First-principles data

Crystal  Space group  Method  min. Au–1NN distance [Å]  d<sub>max</sub> from Au to its first coordination shell [Å]
Au<sub>2</sub>Ag<sub>8</sub>InSb  C2/m, no. 12  r²SCAN  2.928  3.038